| Formula | System | Theory | Remark | Result |
|---|---|---|---|---|
| Si(110), with one H on each top Si atom | band of the antisymmetric Hf-Cl stretch of Cl bonded to Hf (2 modes per cell) at the reacting site after the step Si-H* + HfCl4 → Si-HfCl3* + HCl, 1.3 nm² cell | r²SCAN+rVV10 | the product may have lower forms | mean bond length ⟨r⟩ of the stretching bonds 2.300 angstrom; interatomic force constant along the bond axis, from the Cartesian Hessian 16.2 eV/Å² |
| amorphous SiO$_2$ with a surface OH density of 4.1 nm⁻² | band of the O-H stretch of hydrogen-bonded OH bonded to Si (the 3rd highest in wavenumber of 3 such; one mode per cell) at the reacting site after the step O-H* + SiMe3(NMe2) → O-SiMe2(NMe2)* + CH4, cell area 1.5 nm² | r²SCAN+rVV10 | one small patch, and a learned potential made the glass; the product may have lower forms | mean bond length ⟨r⟩ of the stretching bonds 1.036 angstrom; hydrogen-bonded H···N separation 1.60 angstrom |